Computed values

crystal  case  functional  remark  on-site IFC of Sn (softest axis) [eV/Å²]  intermediate principal on-site spring constant k_mid of tin [eV/Å²]  largest eigenvalue of the on-site force-constant matrix of Sn [eV/Å²]
GaAs  As-site Sn (Sn(As)), charge +1, 2 unpaired electrons  HSE06  rough, as its electronic state depends on the k-points  6.9  6.9  11.5